{"compound": "Al2 Ni1 Sr1", "space_group": "Cmcm", "system": "Tl replacing Al, 1 in 16", "method": "DFT (PBEsol)", "density of states within about 0.4 eV of the Fermi energy [states/eV per atom]": 0.518}
{"compound": "Hf2 Ir1 O8 W1", "space_group": "Cmm2", "method": "DFT (PBEsol)", "lowest zone-center optical phonon frequency (negative if imaginary) [cm⁻¹]": 98.12}
{"compound": "Ag1 Y5", "space_group": "P4/mmm", "method": "HSE06 hybrid DFT", "density of states within about 0.4 eV of the Fermi energy [states/eV per atom]": 1.221}
{"compound": "Cs2 F6 Hg1", "space_group": "Fm-3m", "system": "(110) slab, 12.8 Å film", "method": "r2SCAN meta-GGA", "remark": "doubtful: the cells may be in different spin or electronic states, so their differences needn't come from the stated change", "density of states within about 0.2 eV of the Fermi energy [states/eV per atom]": 1.018}
{"compound": "AgBC4N4", "space_group": "P-43m", "system": "Cr substituting for B, 1 in 4", "method": "r2SCAN meta-GGA", "energy of substitution [eV]": 3.3}
{"compound": "V2PdAgS4", "space_group": "P-3m1", "method": "DFT (PBEsol)", "elastic stiffness constant C33 [GPa]": 404.3, "elastic stiffness constant C44 [GPa]": 23.23, "νH": 0.313, "speed of sound (longitudinal, polycrystalline) [km/s]": 5.597, "S-wave velocity of the polycrystalline material [km/s]": 2.918, "θD from the mean sound velocity [K]": 387.7}
{"compound": "Mg3 Se4 Te2 Zn3", "space_group": "P3m1", "method": "r2SCAN meta-GGA", "unit cell dimension a [angstrom]": 4.220, "c-axis lattice parameter [angstrom]": 20.67}
{"compound": "Rb2KRhCl6", "space_group": "P-3m1", "system": "(10-10) surface, 12.1 Å film", "method": "sX-LDA", "conduction band minimum below the vacuum level [eV]": 3.1}
{"compound": "Al2 Mo3 Ti3", "space_group": "R32", "method": "HSE06 hybrid DFT", "density of states within about 0.4 eV of the Fermi energy [states/eV per atom]": 0.673}
{"compound": "Cd2 Mg1 Se3", "space_group": "Cm", "system": "P replacing Se (site 2 of 6), 1 in 12", "method": "DFT-LDA", "remark": "doubtful", "net magnetic moment of the simulation cell (spin only) [Bohr magnetons]": 0.383, "maximum site-projected spin moment [Bohr magnetons]": 0.075}
{"compound": "La7 Sr1", "space_group": "Immm", "method": "PET-OMAD-S (machine-learned potential)", "remark": "doubtful: it relaxed to a cell whose proportions differ from the given one's by over 8%", "ΔHf [eV per atom]": 0.0}
{"compound": "Pt1 S2 Se2 Ti1", "space_group": "Pm", "system": "neutral Se-on-Pt antisite, 24-atom cell, from the pure elements", "method": "MS0", "remark": "doubtful: it includes the strain energy of another functional's geometry", "E_f [eV]": 2.2}
{"compound": "Gd1 Ru2 Si2", "space_group": "I4/mmm", "system": "Ga replacing Si, 10% Ga", "method": "HSE06 hybrid DFT", "density of states within about 0.4 eV of the Fermi energy [states/eV per atom]": 0.346, "DOS spin polarization near EF [%]": -0.76, "net magnetic moment of the simulation cell (spin only) [Bohr magnetons]": 36.52, "maximum site-projected spin moment [Bohr magnetons]": 7.159}
{"compound": "Pb1 Se2 Sn1", "system": "two-dimensional crystal", "method": "HSEsol", "remark": "doubtful", "conduction band minimum below the vacuum level [eV]": 4.8}
{"compound": "RbCrCl3", "space_group": "C2/c", "system": "neutral H interstitial, 40-atom cell, from the pure elements", "method": "DFT (PBEsol)", "remark": "not the ground state", "E_f [eV]": 0.5}
{"compound": "HfVO4", "space_group": "P2/c", "method": "r2SCAN meta-GGA", "volume [Å³ per atom]": 10}